Simulation summary

r2SCAN meta-GGA predicts that Ca-doped tetragonal (P42/nmc) HfO2 with Ca on 3.12% of cation sites and compensating vacancies on 1.56% of O sites (clamped to the polar phase's (111) plane at +2% biaxial strain, in its own lowest orientation, one quasi-random Hf31CaO63 cell) (remark: not checked against measurements; the tetragonal cell is distorted, and is tetragonal only on average) has a min(apc, bpc, cpc) of 5.097 angstrom, a second-longest pseudocubic lattice parameter of 5.105 angstrom and a long-axis lattice parameter of the pseudocubic cell of 5.224 angstrom.

DFT-LDA gives polar orthorhombic (Pca21) Hf0.5Zr0.5O2 with Sc on 6.25% of the cation sites and compensating vacancies on 1.56% of the O sites (clamped to the polar phase's (001) plane at 0% biaxial strain, in its own lowest orientation, one quasi-random Hf15Zr15Sc2O63 cell) (remark: not checked against measurements) a min(apc, bpc, cpc) of 4.996 angstrom, a second-longest pseudocubic lattice parameter of 5.024 angstrom and a long-axis lattice parameter of the pseudocubic cell of 5.187 angstrom.

r2SCAN+rVV10 gives the tetragonal P42/nmc phase of ZrO2 with Ta substituting on 12.5% of the cation sublattice, charge-balanced by vacancies on 3.12% of the cation sites (stress-free, one quasi-random Zr27Ta4O64 cell) (remark: not checked against measurements) a min(apc, bpc, cpc) of 5.069 angstrom, a second-longest pseudocubic lattice parameter of 5.077 angstrom and a long-axis lattice parameter of the pseudocubic cell of 5.202 angstrom.

DFT-LDA predicts that indium- and tantalum-codoped Hf0.5Zr0.5O2, space group Pbcn (No. 60), cation-site fractions 12.5% In and 12.5% Ta (stress-free, one quasi-random Hf12Zr12In4Ta4O64 cell) (remark: not checked against measurements) has a min(apc, bpc, cpc) of 4.906 angstrom, a second-longest pseudocubic lattice parameter of 5.140 angstrom and a long-axis lattice parameter of the pseudocubic cell of 5.623 angstrom.

r2SCAN meta-GGA gives P42/nmc HfO2 containing 6.25% uncompensated V_O per O site (stress-free, Hf32O60 cell) (remark: not checked against measurements; the tetragonal cell is distorted, and is tetragonal only on average) a min(apc, bpc, cpc) of 5.058 angstrom, a second-longest pseudocubic lattice parameter of 5.058 angstrom and a long-axis lattice parameter of the pseudocubic cell of 5.175 angstrom.

r2SCAN meta-GGA predicts that Cr-doped tetragonal (P42/nmc) Hf0.5Zr0.5O2 with Cr on 6.25% of cation sites and compensating vacancies on 1.56% of O sites (stress-free, one quasi-random Hf15Zr15Cr2O63 cell) (remark: not checked against measurements; the tetragonal cell is distorted, and is tetragonal only on average) has a min(apc, bpc, cpc) of 5.075 angstrom, a second-longest pseudocubic lattice parameter of 5.094 angstrom and a long-axis lattice parameter of the pseudocubic cell of 5.218 angstrom.

DFT-LDA gives Y-doped tetragonal (P42/nmc) Hf0.5Zr0.5O2 with Y on 12.5% of cation sites and compensating vacancies on 3.12% of O sites (clamped to the polar phase's (111) plane at +2% biaxial strain, in its own lowest orientation, one quasi-random Hf14Zr14Y4O62 cell) (remark: not checked against measurements; the tetragonal cell is distorted, and is tetragonal only on average) a min(apc, bpc, cpc) of 5.092 angstrom, a second-longest pseudocubic lattice parameter of 5.104 angstrom and a long-axis lattice parameter of the pseudocubic cell of 5.138 angstrom.

r2SCAN+rVV10 predicts that orthorhombic antipolar Hf0.5Zr0.5O2 (space group No. 61, Pbca) containing germanium on 25% of its cation sites (stress-free, one quasi-random Hf12Zr12Ge8O64 cell) (remark: not checked against measurements) has a min(apc, bpc, cpc) of 4.974 angstrom, a second-longest pseudocubic lattice parameter of 5.053 angstrom and a long-axis lattice parameter of the pseudocubic cell of 5.175 angstrom.

DFT-LDA gives tetragonal (P42/nmc) Hf0.5Zr0.5O2 with Si on 3.12% of the cation sites and uncompensated vacancies on 3.12% of the O sites (stress-free, one quasi-random Zr16Hf15SiO62 cell) (remark: not checked against measurements) a min(apc, bpc, cpc) of 5.006 angstrom, a second-longest pseudocubic lattice parameter of 5.013 angstrom and a long-axis lattice parameter of the pseudocubic cell of 5.082 angstrom.

DFT (PBEsol) predicts that Al-doped antipolar orthorhombic Pbca HfO2 with 6.25% Al on the cation sites and 1.56% charge-compensating O vacancies on the O sites (clamped to the polar phase's (001) plane at -2% biaxial strain, in its own lowest orientation, one quasi-random Hf30Al2O63 cell) (remark: not checked against measurements) has a min(apc, bpc, cpc) of 4.898 angstrom, a second-longest pseudocubic lattice parameter of 5.114 angstrom and a long-axis lattice parameter of the pseudocubic cell of 5.193 angstrom.

r2SCAN+rVV10 predicts that polar orthorhombic (Pca21) HfO2 with uncompensated vacancies on 3.12% of the O sites (clamped to the polar phase's (111) plane at -2% biaxial strain, in its own lowest orientation, Hf32O62 cell) (remark: not checked against measurements) has a min(apc, bpc, cpc) of 4.979 angstrom, a second-longest pseudocubic lattice parameter of 4.987 angstrom and a long-axis lattice parameter of the pseudocubic cell of 5.181 angstrom.

r2SCAN+rVV10 predicts that Ga-doped tetragonal (P42/nmc) ZrO2 with Ga on 6.25% of cation sites and compensating vacancies on 1.56% of O sites (clamped to the polar phase's (111) plane at +2% biaxial strain, in its own lowest orientation, one quasi-random Zr30Ga2O63 cell) (remark: not checked against measurements; the tetragonal cell is distorted, and is tetragonal only on average) has a min(apc, bpc, cpc) of 5.103 angstrom, a second-longest pseudocubic lattice parameter of 5.104 angstrom and a long-axis lattice parameter of the pseudocubic cell of 5.244 angstrom.

r2SCAN+rVV10 gives polar orthorhombic (Pca21) Hf0.5Zr0.5O2 with Gd on 6.25% of the cation sites and compensating vacancies on 1.56% of the O sites (clamped to the polar phase's (111) plane at 0% biaxial strain, in its own lowest orientation, one quasi-random Hf15Zr15Gd2O63 cell) (remark: not checked against measurements) a min(apc, bpc, cpc) of 5.061 angstrom, a second-longest pseudocubic lattice parameter of 5.100 angstrom and a long-axis lattice parameter of the pseudocubic cell of 5.263 angstrom.

DFT (PBEsol) predicts that monoclinic HfO2, space group P21/c, with Ce substituted on 6.25% of the cation sublattice (clamped to the polar phase's (001) plane at -2% biaxial strain, in its own lowest orientation, one quasi-random Hf30Ce2O64 cell) (remark: not checked against measurements) has a min(apc, bpc, cpc) of 4.944 angstrom, a second-longest pseudocubic lattice parameter of 5.142 angstrom and a long-axis lattice parameter of the pseudocubic cell of 5.376 angstrom.

r2SCAN meta-GGA gives Er-doped antipolar orthorhombic Pbca ZrO2 with 12.5% Er on the cation sites and 3.12% charge-compensating O vacancies on the O sites (stress-free, one quasi-random Zr28Er4O62 cell) (remark: not checked against measurements) a min(apc, bpc, cpc) of 5.103 angstrom, a second-longest pseudocubic lattice parameter of 5.149 angstrom and a long-axis lattice parameter of the pseudocubic cell of 5.269 angstrom.

DFT-LDA predicts that tetragonal (P42/nmc) ZrO2 with Mo on 12.5% of the cation sites and compensating vacancies on 6.25% of the cation sites (stress-free, one quasi-random Zr26Mo4O64 cell) (remark: not checked against measurements; the tetragonal cell is distorted, and is tetragonal only on average) has a min(apc, bpc, cpc) of 5.045 angstrom, a second-longest pseudocubic lattice parameter of 5.052 angstrom and a long-axis lattice parameter of the pseudocubic cell of 5.120 angstrom.